{"formula": "gaseous AlMe2(vinyl)", "case": "name: dimethyl(vinyl)aluminium", "xc": "binary-encounter-Bethe (BEB) theory on Hartree-Fock orbitals with an ωB97M-V threshold", "remark": "not checked against measurements", "electron-impact total ionization cross section (TICS) at 10 eV [Å²]": 0.0338, "electron-impact total ionization cross section (TICS) at 12 eV [Å²]": 0.657, "electron-impact total ionization cross section (TICS) at 15 eV [Å²]": 2.07, "electron-impact total ionization cross section (TICS) at 20 eV [Å²]": 5.42, "electron-impact total ionization cross section (TICS) at 30 eV [Å²]": 9.96, "electron-impact total ionization cross section (TICS) at 50 eV [Å²]": 13.4}
{"formula": "gaseous BiPh3", "case": "name: triphenylbismuth", "xc": "binary-encounter-Bethe (BEB) theory on Hartree-Fock orbitals with an ωB97M-V threshold", "remark": "not checked against measurements", "electron-impact total ionization cross section (TICS) at 10 eV [Å²]": 1.32, "electron-impact total ionization cross section (TICS) at 12 eV [Å²]": 4.18, "electron-impact total ionization cross section (TICS) at 15 eV [Å²]": 8.83, "electron-impact total ionization cross section (TICS) at 20 eV [Å²]": 17.5, "electron-impact total ionization cross section (TICS) at 30 eV [Å²]": 30.2, "electron-impact total ionization cross section (TICS) at 50 eV [Å²]": 40.5}
{"formula": "gaseous SiF(NH2)", "case": "name: amidofluorosilicon", "xc": "binary-encounter-Bethe (BEB) theory on Hartree-Fock orbitals with an ωB97M-V threshold", "remark": "not checked against measurements", "electron-impact total ionization cross section (TICS) at 10 eV [Å²]": 0.0333, "electron-impact total ionization cross section (TICS) at 12 eV [Å²]": 0.394, "electron-impact total ionization cross section (TICS) at 15 eV [Å²]": 1.11, "electron-impact total ionization cross section (TICS) at 20 eV [Å²]": 2.23, "electron-impact total ionization cross section (TICS) at 30 eV [Å²]": 4.16, "electron-impact total ionization cross section (TICS) at 50 eV [Å²]": 5.81}
{"formula": "gaseous MoF2(NH2)", "case": "name: amidodifluoromolybdenum", "xc": "binary-encounter-Bethe (BEB) theory on Hartree-Fock orbitals with an ωB97M-V threshold", "remark": "not checked against measurements; Hartree-Fock's electronic state may differ from DFT's", "electron-impact total ionization cross section (TICS) at 10 eV [Å²]": 0.0771, "electron-impact total ionization cross section (TICS) at 12 eV [Å²]": 0.256, "electron-impact total ionization cross section (TICS) at 15 eV [Å²]": 0.842, "electron-impact total ionization cross section (TICS) at 20 eV [Å²]": 2.23, "electron-impact total ionization cross section (TICS) at 30 eV [Å²]": 4.84, "electron-impact total ionization cross section (TICS) at 50 eV [Å²]": 7.32}
{"formula": "gaseous BH(NHMe)2", "case": "name: bis(methylamino)borane", "xc": "binary-encounter-Bethe (BEB) theory on Hartree-Fock orbitals with an ωB97M-V threshold", "remark": "not checked against measurements", "electron-impact total ionization cross section (TICS) at 10 eV [Å²]": 0.244, "electron-impact total ionization cross section (TICS) at 12 eV [Å²]": 0.629, "electron-impact total ionization cross section (TICS) at 15 eV [Å²]": 1.57, "electron-impact total ionization cross section (TICS) at 20 eV [Å²]": 4.08, "electron-impact total ionization cross section (TICS) at 30 eV [Å²]": 8.09, "electron-impact total ionization cross section (TICS) at 50 eV [Å²]": 11.6}
{"formula": "gaseous Ga(NCO)2", "case": "name: bis(isocyanato)gallium", "xc": "binary-encounter-Bethe (BEB) theory on Hartree-Fock orbitals with an ωB97M-V threshold", "remark": "not checked against measurements", "electron-impact total ionization cross section (TICS) at 10 eV [Å²]": 0.0659, "electron-impact total ionization cross section (TICS) at 12 eV [Å²]": 0.223, "electron-impact total ionization cross section (TICS) at 15 eV [Å²]": 1.00, "electron-impact total ionization cross section (TICS) at 20 eV [Å²]": 2.64, "electron-impact total ionization cross section (TICS) at 30 eV [Å²]": 5.88, "electron-impact total ionization cross section (TICS) at 50 eV [Å²]": 9.03}
{"formula": "gaseous Ir(PF3)", "case": "name: (trifluorophosphine)iridium", "xc": "binary-encounter-Bethe (BEB) theory on Hartree-Fock orbitals with an ωB97M-V threshold", "remark": "not checked against measurements; Hartree-Fock's electronic state may differ from DFT's", "electron-impact total ionization cross section (TICS) at 10 eV [Å²]": 0.200, "electron-impact total ionization cross section (TICS) at 12 eV [Å²]": 0.877, "electron-impact total ionization cross section (TICS) at 15 eV [Å²]": 2.13, "electron-impact total ionization cross section (TICS) at 20 eV [Å²]": 4.00, "electron-impact total ionization cross section (TICS) at 30 eV [Å²]": 7.24, "electron-impact total ionization cross section (TICS) at 50 eV [Å²]": 10.2}
{"formula": "gaseous iPr-amd", "case": "name: the neutral radical of the N,N'-diisopropylacetamidinato ligand", "xc": "binary-encounter-Bethe (BEB) theory on Hartree-Fock orbitals with an ωB97M-V threshold", "remark": "not checked against measurements", "electron-impact total ionization cross section (TICS) at 10 eV [Å²]": 0.0967, "electron-impact total ionization cross section (TICS) at 12 eV [Å²]": 0.412, "electron-impact total ionization cross section (TICS) at 15 eV [Å²]": 1.92, "electron-impact total ionization cross section (TICS) at 20 eV [Å²]": 6.85, "electron-impact total ionization cross section (TICS) at 30 eV [Å²]": 14.7, "electron-impact total ionization cross section (TICS) at 50 eV [Å²]": 21.6}
{"formula": "gaseous TeH(CF3)", "case": "name: hydrido(trifluoromethyl)tellurium", "xc": "binary-encounter-Bethe (BEB) theory on Hartree-Fock orbitals with an ωB97M-V threshold", "remark": "not checked against measurements", "electron-impact total ionization cross section (TICS) at 10 eV [Å²]": 0.152, "electron-impact total ionization cross section (TICS) at 12 eV [Å²]": 0.643, "electron-impact total ionization cross section (TICS) at 15 eV [Å²]": 1.53, "electron-impact total ionization cross section (TICS) at 20 eV [Å²]": 2.95, "electron-impact total ionization cross section (TICS) at 30 eV [Å²]": 5.51, "electron-impact total ionization cross section (TICS) at 50 eV [Å²]": 7.91}
{"formula": "gaseous CuS", "case": "name: copper monosulfide", "xc": "binary-encounter-Bethe (BEB) theory on Hartree-Fock orbitals with an ωB97M-V threshold", "remark": "not checked against measurements; Hartree-Fock's electronic state may differ from DFT's", "electron-impact total ionization cross section (TICS) at 10 eV [Å²]": 0.286, "electron-impact total ionization cross section (TICS) at 12 eV [Å²]": 1.01, "electron-impact total ionization cross section (TICS) at 15 eV [Å²]": 2.05, "electron-impact total ionization cross section (TICS) at 20 eV [Å²]": 3.56, "electron-impact total ionization cross section (TICS) at 30 eV [Å²]": 5.44, "electron-impact total ionization cross section (TICS) at 50 eV [Å²]": 6.87}
{"formula": "gaseous CH3CF2", "case": "name: 1,1-difluoroethyl radical", "xc": "binary-encounter-Bethe (BEB) theory on Hartree-Fock orbitals with an ωB97M-V threshold", "remark": "not checked against measurements", "electron-impact total ionization cross section (TICS) at 10 eV [Å²]": 0.0525, "electron-impact total ionization cross section (TICS) at 12 eV [Å²]": 0.169, "electron-impact total ionization cross section (TICS) at 15 eV [Å²]": 0.322, "electron-impact total ionization cross section (TICS) at 20 eV [Å²]": 1.05, "electron-impact total ionization cross section (TICS) at 30 eV [Å²]": 2.96, "electron-impact total ionization cross section (TICS) at 50 eV [Å²]": 5.06}
{"formula": "gaseous GeH2(PH3)", "case": "name: dihydrido(phosphine)germanium", "xc": "binary-encounter-Bethe (BEB) theory on Hartree-Fock orbitals with an ωB97M-V threshold", "remark": "not checked against measurements", "electron-impact total ionization cross section (TICS) at 10 eV [Å²]": 0.623, "electron-impact total ionization cross section (TICS) at 12 eV [Å²]": 1.45, "electron-impact total ionization cross section (TICS) at 15 eV [Å²]": 3.03, "electron-impact total ionization cross section (TICS) at 20 eV [Å²]": 5.37, "electron-impact total ionization cross section (TICS) at 30 eV [Å²]": 8.24, "electron-impact total ionization cross section (TICS) at 50 eV [Å²]": 9.80}
{"formula": "gaseous MoCl2(NCMe)", "case": "name: (acetonitrile)dichloromolybdenum", "xc": "binary-encounter-Bethe (BEB) theory on Hartree-Fock orbitals with an ωB97M-V threshold", "remark": "not checked against measurements; Hartree-Fock's electronic state may differ from DFT's", "electron-impact total ionization cross section (TICS) at 10 eV [Å²]": 0.121, "electron-impact total ionization cross section (TICS) at 12 eV [Å²]": 0.416, "electron-impact total ionization cross section (TICS) at 15 eV [Å²]": 1.89, "electron-impact total ionization cross section (TICS) at 20 eV [Å²]": 5.53, "electron-impact total ionization cross section (TICS) at 30 eV [Å²]": 10.7, "electron-impact total ionization cross section (TICS) at 50 eV [Å²]": 15.0}
{"formula": "gaseous PMe", "case": "name: methylphosphorus", "xc": "binary-encounter-Bethe (BEB) theory on Hartree-Fock orbitals with an ωB97M-V threshold", "remark": "not checked against measurements", "electron-impact total ionization cross section (TICS) at 10 eV [Å²]": 0.286, "electron-impact total ionization cross section (TICS) at 12 eV [Å²]": 0.842, "electron-impact total ionization cross section (TICS) at 15 eV [Å²]": 1.79, "electron-impact total ionization cross section (TICS) at 20 eV [Å²]": 3.38, "electron-impact total ionization cross section (TICS) at 30 eV [Å²]": 5.47, "electron-impact total ionization cross section (TICS) at 50 eV [Å²]": 6.86}
{"formula": "gaseous MnH2", "case": "name: manganese dihydride", "xc": "binary-encounter-Bethe (BEB) theory on Hartree-Fock orbitals with an ωB97M-V threshold", "remark": "not checked against measurements; Hartree-Fock's electronic state may differ from DFT's", "electron-impact total ionization cross section (TICS) at 10 eV [Å²]": 0.0170, "electron-impact total ionization cross section (TICS) at 12 eV [Å²]": 0.421, "electron-impact total ionization cross section (TICS) at 15 eV [Å²]": 1.29, "electron-impact total ionization cross section (TICS) at 20 eV [Å²]": 2.44, "electron-impact total ionization cross section (TICS) at 30 eV [Å²]": 3.76, "electron-impact total ionization cross section (TICS) at 50 eV [Å²]": 4.53}
{"formula": "gaseous Ru(EtCp)Me(CO)2", "case": "name: dicarbonyl(ethylcyclopentadienyl)(methyl)ruthenium", "xc": "binary-encounter-Bethe (BEB) theory on Hartree-Fock orbitals with an ωB97M-V threshold", "remark": "not checked against measurements; Hartree-Fock's electronic state may differ from DFT's", "electron-impact total ionization cross section (TICS) at 10 eV [Å²]": 0.482, "electron-impact total ionization cross section (TICS) at 12 eV [Å²]": 1.47, "electron-impact total ionization cross section (TICS) at 15 eV [Å²]": 3.63, "electron-impact total ionization cross section (TICS) at 20 eV [Å²]": 8.97, "electron-impact total ionization cross section (TICS) at 30 eV [Å²]": 17.9, "electron-impact total ionization cross section (TICS) at 50 eV [Å²]": 25.9}
{"formula": "gaseous hmds", "case": "name: bis(trimethylsilyl)aminyl radical", "xc": "binary-encounter-Bethe (BEB) theory on Hartree-Fock orbitals with an ωB97M-V threshold", "remark": "not checked against measurements", "electron-impact total ionization cross section (TICS) at 10 eV [Å²]": 0.114, "electron-impact total ionization cross section (TICS) at 12 eV [Å²]": 0.458, "electron-impact total ionization cross section (TICS) at 15 eV [Å²]": 2.22, "electron-impact total ionization cross section (TICS) at 20 eV [Å²]": 8.14, "electron-impact total ionization cross section (TICS) at 30 eV [Å²]": 16.6, "electron-impact total ionization cross section (TICS) at 50 eV [Å²]": 23.5}
{"formula": "gaseous SnMe3(iPr)", "case": "name: isopropyltrimethyltin", "xc": "binary-encounter-Bethe (BEB) theory on Hartree-Fock orbitals with an ωB97M-V threshold", "remark": "not checked against measurements", "electron-impact total ionization cross section (TICS) at 10 eV [Å²]": 0.240, "electron-impact total ionization cross section (TICS) at 12 eV [Å²]": 1.01, "electron-impact total ionization cross section (TICS) at 15 eV [Å²]": 2.73, "electron-impact total ionization cross section (TICS) at 20 eV [Å²]": 7.74, "electron-impact total ionization cross section (TICS) at 30 eV [Å²]": 14.7, "electron-impact total ionization cross section (TICS) at 50 eV [Å²]": 20.2}
{"formula": "gaseous TaCl4(NHtBu)", "case": "name: (tert-butylamido)tetrachlorotantalum", "xc": "binary-encounter-Bethe (BEB) theory on Hartree-Fock orbitals with an ωB97M-V threshold", "remark": "not checked against measurements; Hartree-Fock's electronic state may differ from DFT's", "electron-impact total ionization cross section (TICS) at 10 eV [Å²]": 0.0110, "electron-impact total ionization cross section (TICS) at 12 eV [Å²]": 0.300, "electron-impact total ionization cross section (TICS) at 15 eV [Å²]": 2.41, "electron-impact total ionization cross section (TICS) at 20 eV [Å²]": 8.83, "electron-impact total ionization cross section (TICS) at 30 eV [Å²]": 18.0, "electron-impact total ionization cross section (TICS) at 50 eV [Å²]": 25.8}
{"formula": "gaseous BCl(NH2)", "case": "name: amidochloroboron", "xc": "binary-encounter-Bethe (BEB) theory on Hartree-Fock orbitals with an ωB97M-V threshold", "remark": "not checked against measurements", "electron-impact total ionization cross section (TICS) at 10 eV [Å²]": 0.216, "electron-impact total ionization cross section (TICS) at 12 eV [Å²]": 0.452, "electron-impact total ionization cross section (TICS) at 15 eV [Å²]": 1.25, "electron-impact total ionization cross section (TICS) at 20 eV [Å²]": 2.86, "electron-impact total ionization cross section (TICS) at 30 eV [Å²]": 5.21, "electron-impact total ionization cross section (TICS) at 50 eV [Å²]": 7.12}
{"formula": "gaseous SbMe2(SMe)", "case": "name: (methanethiolato)dimethylantimony", "xc": "binary-encounter-Bethe (BEB) theory on Hartree-Fock orbitals with an ωB97M-V threshold", "remark": "not checked against measurements", "electron-impact total ionization cross section (TICS) at 10 eV [Å²]": 0.603, "electron-impact total ionization cross section (TICS) at 12 eV [Å²]": 1.75, "electron-impact total ionization cross section (TICS) at 15 eV [Å²]": 3.80, "electron-impact total ionization cross section (TICS) at 20 eV [Å²]": 7.87, "electron-impact total ionization cross section (TICS) at 30 eV [Å²]": 13.2, "electron-impact total ionization cross section (TICS) at 50 eV [Å²]": 17.0}
{"formula": "gaseous Zn(allyl)2", "case": "name: bis(allyl)zinc", "xc": "binary-encounter-Bethe (BEB) theory on Hartree-Fock orbitals with an ωB97M-V threshold", "remark": "not checked against measurements", "electron-impact total ionization cross section (TICS) at 10 eV [Å²]": 0.603, "electron-impact total ionization cross section (TICS) at 12 eV [Å²]": 1.42, "electron-impact total ionization cross section (TICS) at 15 eV [Å²]": 3.22, "electron-impact total ionization cross section (TICS) at 20 eV [Å²]": 6.90, "electron-impact total ionization cross section (TICS) at 30 eV [Å²]": 12.3, "electron-impact total ionization cross section (TICS) at 50 eV [Å²]": 16.9}
{"formula": "gaseous Si(iPr)F2", "case": "name: difluoro(isopropyl)silicon", "xc": "binary-encounter-Bethe (BEB) theory on Hartree-Fock orbitals with an ωB97M-V threshold", "remark": "not checked against measurements", "electron-impact total ionization cross section (TICS) at 10 eV [Å²]": 0.181, "electron-impact total ionization cross section (TICS) at 12 eV [Å²]": 0.397, "electron-impact total ionization cross section (TICS) at 15 eV [Å²]": 1.04, "electron-impact total ionization cross section (TICS) at 20 eV [Å²]": 3.16, "electron-impact total ionization cross section (TICS) at 30 eV [Å²]": 7.12, "electron-impact total ionization cross section (TICS) at 50 eV [Å²]": 10.8}
{"formula": "gaseous Hthd", "case": "name: 2,2,6,6-tetramethyl-3,5-heptanedione (enol)", "xc": "binary-encounter-Bethe (BEB) theory on Hartree-Fock orbitals with an ωB97M-V threshold", "remark": "not checked against measurements", "electron-impact total ionization cross section (TICS) at 10 eV [Å²]": 0.214, "electron-impact total ionization cross section (TICS) at 12 eV [Å²]": 0.620, "electron-impact total ionization cross section (TICS) at 15 eV [Å²]": 2.21, "electron-impact total ionization cross section (TICS) at 20 eV [Å²]": 7.89, "electron-impact total ionization cross section (TICS) at 30 eV [Å²]": 17.3, "electron-impact total ionization cross section (TICS) at 50 eV [Å²]": 26.0}